Computed values

Compound  Symmetry  Case  Theory  Remark  Result
gas-phase dissociative ionization e⁻ + Ni(CO)3(py) → Ni(CO)2(py) + CO⁺ + 2 e⁻  -  py: pyridine  r²SCAN-D4//ωB97X-D3(BJ)  not checked against measurements  0 K thermochemical threshold energy 15.19 eV
amorphous indium zinc oxide (1:3 In:Zn) with one O replaced by N  -  mean of the values at the individual sites  HISS  a learned potential made the glass; not checked against measurements, and a related check on crystals missed; a single hole may be bound too weakly  transition level ε(+/0) measured down from the CBM 1.03 eV; transition level ε(0/-) measured down from the CBM 1.06 eV; transition level ε(+/0) measured from the VBM 1.91 eV; transition level ε(0/-) measured from the VBM 1.88 eV
Mo on Pt's site in free-standing monolayer 1T-PtSe2  -  -  r²SCAN+rVV10  such values missed their lab check  transition level ε(+/0) measured from the VBM 0.35 eV; transition level ε(+/0) measured down from the CBM 1.22 eV; vacuum-referenced (+1/0) charge transition level -5.60 eV; transition level ε(0/-) measured from the VBM 1.15 eV; transition level ε(0/-) measured down from the CBM 0.42 eV; vacuum-referenced (0/-1) charge transition level -4.80 eV
a-In–Ga–Zn–O with cation ratio In:Ga:Zn = 10:1:1  -  O atom (of those within 4 Å) whose 1s level changes most at an O vacancy (charge +2)  HSE06 on r²SCAN geometries  such values missed their lab check; a learned potential made the glass; some sites aren't minima in HSE06; some sites include a lasting rearrangement of the glass  ¹⁷O C_Q magnitude (mean of 16 sites) 3.28 MHz; minimum magnitude of the ¹⁷O quadrupolar coupling constant C_Q over 16 sites 1.41 MHz; maximum magnitude of the ¹⁷O quadrupolar coupling constant C_Q over 16 sites 5.93 MHz; standard deviation (1σ) of the magnitude of the ¹⁷O quadrupolar coupling constant C_Q over 16 sites 1.16 MHz; ¹⁷O C_Q magnitude (mean of the 3 sites with 3 In and 1 Zn neighbors) 3.05 MHz; size of the quadrupole coupling C_Q of ¹⁷O (mean over the 6 sites where it's bonded to 4 In) 2.63 MHz
one Co interstitial in porous carbon-doped oxide (SiCOH) with a methyl-to-Si ratio of 2/3  -  Fermi level in the centre of the gap  DD-PBE0 on r²SCAN geometries  not checked against measurements; the glass is a bond-switching model; a higher charge may be more stable  most stable charge state 1 e
a-Si3N4 (4.3 F nm⁻², 4.3 NH nm⁻²)  -  etch step (*N)2SiF2 + HF(g) + NH3(g) → (*N)SiF3 + *NH + NH3(g) (HF breaking the Si-N back bond, with NH3 as the proton's relay; once the site has reacted with 1 HF), Si site with initial bond lengths Si-F 1.58, 1.58 Å and Si-N 1.72, 1.74 Å, breaking the 1.72 Å bond, 1.16 nm² cell  HSE06-D3(BJ)//r²SCAN+rVV10  r2SCAN+rVV10 missed its lab check on barriers; a higher saddle may lie on the way; a lower adsorbed state, with the proton already passed, may exist; its edge-sharing tetrahedra may be unusually reactive; one patch of a glass that a learned potential made; one site of one small amorphous model; the surface is metastable, as it has a lower form  energy barrier from the adsorbed reactants to the transition state 0.87 eV
Si(100)-(2×1) with the dangling bond of every dimer atom saturated by one F  -  In atom (in C2H6In; bonded to 2 C, and to F of the surface) of reacted InMe3 (split into C2H6FIn (with F from the slab, with no bond to the surface) and CH3 (on Si)), adsorbed at a surface density of 0.85 × 10¹⁴ per cm²  PBEsol ΔSCF on r²SCAN+rVV10 geometries  its lab check passed, but had no case like this; its calibration, in a metal, may not carry over; other products may be lower  indium 3d5/2 ionisation energy referred to the adsorbate-free surface's vacuum level after calibration against a single measured line 451.06 eV
a free-standing (110) film of 5 cation layers cut from polar orthorhombic (Pmn21) HfO2  -  indexed on a 3.4 × 5.1 × 3.8 Å cell, at +3% biaxial strain, bare  one-shot HSE06 on r²SCAN+rVV10 orbitals and geometries  not checked against measurements; the k-mesh can miss a band edge  average ionization potential of the two surfaces 7.72 eV; electron affinity referenced to the mean vacuum level of the two surfaces 2.58 eV; calculated energy gap (counting any surface states) 5.15 eV
monoclinic ZrO2  P2_1/c  H interstitial paired with a F-on-O substitution, charge +1, spin 1/2, on the O site with 3 Zr at a mean 2.09 Å, about C1 symmetry, nucleus: O with 4 Zr at 2.17 to 2.25 Å, 2.21 Å from the atom with the most spin  HSE06  this charge is never the stable one  isotropic hyperfine interaction with the oxygen-17 nucleus -0.78 MHz; ¹⁷O anisotropic hfi parameter (A∥ − a)/2 -3.17 MHz; electric quadrupole interaction constant eQV_zz/h of O-17 -0.83 MHz; electric field gradient asymmetry parameter 0.47; local spin population from Voronoi analysis 0.042 electrons; p-projected spin magnetization within the atom's PAW sphere 0.007 electrons
gas-phase dissociative ionization e⁻ + PO(OMe) → PO + OCH3⁺ (rearranged) + 2 e⁻  -  -  B2GP-PLYP-D3(BJ)//ωB97X-D3(BJ)  not checked against measurements  0 K thermochemical threshold energy 11.44 eV
tetragonal BaTiO3  -  In-on-Ti substitution  r2SCAN  the perfect host is probably unstable at 0 K; this charge state isn't settled  nearest-neighbor In-O distance (charge state 0) 2.11 Å; off-centre displacement of the In atom at charge 0 0.09 Å
MoF5 adsorbed on the Mo/N-terminated (001) surface of β-Mo2N  -  -  rev-vdW-DF2  -  shortest bond between an Mo atom of the adsorbate and an Mo atom of the surface 2.80 Å; d_min(F–Mo), adsorbate F to surface Mo 2.08 Å; maximum Mo-F bond length within the adsorbate 2.05 Å
B-doped polar orthorhombic HfO2 (Pca2₁) with B on 6.25% of cation sites and charge-compensating vacancies on 1.56% of O sites  -  fully relaxed, one Hf30B2O63 special quasirandom structure (SQS), single-domain, x_1 along the long axis and x_3 along P, with P referenced to fluorite  LDA  not checked against measurements  piezoelectric strain constant d33 -2.1 pm/V; piezoelectric strain constant d31 -1.4 pm/V; piezoelectric strain constant d32 -1.7 pm/V; piezoelectric strain constant d15 -0.5 pm/V; piezoelectric strain constant d24 7.0 pm/V; thin-film piezoelectric coefficient d33,f along c, substrate-clamped -3.11 pm/V
gas-phase reaction Ti(OH)(OMe)3 → Ti(OMe)3 + OH  -  -  r²SCAN-D4//PBE0-D3(BJ)  not checked against measurements  bond strength as the dissociation enthalpy at T = 298 K 450.5 kJ mol⁻¹
amorphous In-Ga-Zn oxide (In:Ga:Zn = 4:1:1)  -  O atom (neighbours In at 2.13 Å (which has 5 O), In at 2.17 Å (6 O), In at 2.19 Å (5 O), In at 2.19 Å (6 O); 2.37 Å from the defect) at an O vacancy holding one H (charge +1; as H on metal; the missing O was bonded to 4 In; nearest metals In at 2.0 Å, In at 2.3 Å, In at 2.6 Å, In at 2.6 Å and In at 3.5 Å)  r2SCAN  not checked against measurements; a learned potential made the glass; without the cell's charged background, about 0.2 eV higher per unit of positive charge; with the core hole its sign may differ  initial-state ΔBE(O 1s) vs. the O mean in the defect-free film 0.57 eV; initial-state chemical shift of the O 1s XPS binding energy from the same atom's defect-free value 0.70 eV
dissociative electron attachment to gas-phase MnO(OH)2 producing MnO(OH)⁻ and OH  -  -  PBE0-D3(BJ)//ωB97X-D3(BJ)  not checked against measurements; the double hybrid and the other functionals disagree  0 K thermochemical threshold energy 1.24 eV